DFT results

## amorphous HfO2 with 6.7 F per nm², surface Hf atom (bonded to 5 O and F, and to F of the adsorbate; 3.2 Å below the adsorbate-free surface's top heavy atom) beside reacted F2 (split into 2 × F (on Hf)), coverage 0.84 per nm²
r²SCAN ΔSCF on r²SCAN+rVV10 geometries results
remark: its lab check passed, but had no case like this; one small patch, and a learned potential made the glass; the surface is metastable, as it has a lower form; other products may be lower; less sure for a transition metal in a compound
EB(Hf 4f7/2) − EB(substrate Hf 4f7/2): 0.35 eV
initial-state component of the Hf 4f7/2 binding energy shift with respect to the substrate line: 0.07 eV
relaxation contribution to the Hf 4f7/2 chemical shift with respect to the substrate peak: 0.28 eV